DFT results

Formula & System & Method & Remark & Result \\
\hline
reaction of Pt(CH$_2$CHCH$_2$)$_2$ with HBr to form Pt(CH$_2$CHCH$_2$)Br and CH$_3$CHCH$_2$ in the gas phase & - & PBE0-D3(BJ)//ωB97X-D3(BJ) & the same calculation in ωB97M-V missed its lab check on activation energies & ΔH‡ (298 K, singlet path, vs. separated reactants) 42.5 kJ/mol \\
gas-phase ligand exchange Co(acac)2 + SiH$_2$Cl$_2$ → Co(acac)Cl + SiH$_2$ClOC(CH$_3$)(CHC(CH$_3$)(O)) & acac: acetylacetonate & r2SCAN-D4//ωB97X-D3(BJ) & not checked against measurements; the saddle lies below the separated products & Δ‡H at 298 K (quartet path, vs. separated reactants) 25.7 kJ/mol \\
reaction of SnClI$_3$ with HI to form SnI$_4$ and HCl in the gas phase & - & r2SCAN-D4//ωB97X-D3(BJ) & the same calculation in ωB97M-V missed its lab check on activation energies & ΔH‡ (298 K, singlet path, vs. separated reactants) 60.6 kJ/mol \\
gas-phase reaction WBr5 + HI → WBr4I + HBr & - & PBE0-D3(BJ)//ωB97X-D3(BJ) & the same calculation in ωB97M-V missed its lab check on activation energies; strong spin-orbit coupling is left out & enthalpic barrier at 298 K from infinitely separated reactants along the doublet reaction path 0.5 kJ/mol \\